Task: estimate the the study of a defect (r2SCAN+rVV10, against HSE06's band edges) result for Ga on Ge's site in Ge4SiSe6 (Cc).
Answer: defect's formation energy in mid-gap, under the growth that favours it 0.46 eV

Q: What does the study of a defect (r2SCAN+rVV10, against HSE06's band edges) give for the N interstitial in tetradymite-type Bi2Te2Se (R-3m, #166)?
A: The defect's formation energy in mid-gap, under the growth that favours it is 3.67 eV and the interstitial's formation energy in mid-gap, from its element is 2.64 eV.

Q: What does the study of a defect (r2SCAN+rVV10, against HSE06's band edges, with one trapped carrier's self-interaction removed) give for Si at the As position in Ga3AsTe2Se (Cm, #8)?
A: The defect's formation energy in mid-gap, under the growth that favours it is 0.80 eV.

Q: What does the study of a defect (r2SCAN, against HSE06's band edges) give for the Ni interstitial in zincblende cadmium(II) selenide?
A: The defect's formation energy in mid-gap, under the growth that favours it is 1.18 eV and the interstitial's formation energy in mid-gap, from its element is 1.18 eV.

Task: estimate the the study of a defect (r2SCAN, against HSE06's band edges) result for Zn on Ti's site in Zn2TiO4 (P4322).
Answer: defect's formation energy in mid-gap, under the growth that favours it 1.28 eV

Task: estimate the the study of a defect (r2SCAN, against HSE06's band edges) result for the H interstitial in vysotskite (palladium monosulfide) (P4_2/m, #84).
Answer: defect's formation energy in mid-gap, under the growth that favours it 0.43 eV

Q: What does the study of a defect (r2SCAN, against HSE06's band edges, with one trapped carrier's self-interaction removed) give for Zn at the Y position in tetragonal yttrium oxide fluoride?
A: The defect's formation energy in mid-gap, under the growth that favours it is 0.49 eV.

Task: estimate the the study of a defect (r2SCAN, against HSE06's band edges, with one trapped carrier's self-interaction removed) result for Hg at the In position in In4GeS4 (Pa-3, #205).
Answer: defect's formation energy in mid-gap, under the growth that favours it 1.26 eV

Task: estimate the the study of a defect (r2SCAN+rVV10, against HSE06's band edges) result for interstitial Co in wurtzite InAs (P63mc).
Answer: defect's formation energy in mid-gap, under the growth that favours it 1.58 eV and interstitial's formation energy in mid-gap, from its element 1.58 eV

Task: estimate the the study of a defect (r2SCAN, against HSE06's band edges) result for the Mg interstitial in BaZn2O3 (Immm, #71).
Answer: defect's formation energy in mid-gap, under the growth that favours it 3.11 eV and interstitial's formation energy in mid-gap, from its element 0.40 eV

Q: What does the study of a defect (r2SCAN, against HSE06's band edges) give for vanadium at the Ga position in ZnGaPS (R3m, #160)?
A: The defect's formation energy in mid-gap, under the growth that favours it is 1.30 eV.

Q: What does the study of a defect (r2SCAN, against HSE06's band edges) give for Ni at the Si position in Ca3Si2P4 (P2_1/c, #14)?
A: The defect's formation energy in mid-gap, under the growth that favours it is 1.53 eV.